Simulation summary

Within DFT-PBEsol, the point defect Ge_Al (next to 8 Al and 4 W) in W2PtAl5 (P4/mmm) (1-in-20 replacement) is found to have a lattice constant a of 3.837 Å, a lattice constant c of 8.191 Å, a mean distance from the doped site to its 12 nearest neighbours of 2.801 Å and a change in volume per atom of 0.257 %.
Within rev-vdW-DF2, the point defect Sb_Te (next to 3 W) in ordered W0.5Mo0.5Te2 (P-6m2) (1-in-16 replacement) is found to have a lattice constant a of 3.532 Å, a mean distance from the doped site to its 3 nearest neighbours of 2.776 Å and a change in volume per atom of -0.780 %.
The point defect Cd_Ag in RuNiAgAl2 (I4mm) (1-in-5 replacement) was studied in DFT-PBEsol, where its lattice constant a equals 2.989 Å, its lattice constant c equals 15.17 Å, its mean distance from the doped site to its 14 nearest neighbours equals 2.863 Å and its change in volume per atom equals 0.974 %.
Ti4VCrC4 (C2/m) was studied in DFT (LDA), where its lattice constant a equals 14.09 Å, its lattice constant b equals 2.965 Å and its lattice constant c equals 5.127 Å.